Calculated properties

r²SCAN run on amorphous In-Zn mixed oxide with a molar In-to-Zn ratio of 1:5, Zn atom (bonded to 4 O at 1.88 to 2.12 Å), defect-free quenched configuration #6 (remark: such values missed their lab check; a learned potential made the glass) finished: zinc-67 quadrupolar coupling C_Q = -27.1 MHz, η (EFG) = 0.69